{"formula": "Cd2Hg8Se3S5Te2", "sg": "C2", "xc": "DFT-PBEsol", "energy of mixing from CdHg4Se4Te and CdHg4S4Te in the I-4m2 structure [meV/atom]": 9.526}